Calculated properties

formula  symmetry  functional  result
PdSeTa7  #129  rev-vdW-DF2  density 14.98 g/cm³; energy above competing phases 3 meV/atom; states at Fermi level 0.77 per eV per atom
ordered Ba0.25Ca1.75NBr  #160  DFT (r2SCAN)  density 3.81 g/cm³; energy above competing phases 39 meV/atom; cohesive energy 4.15 eV/atom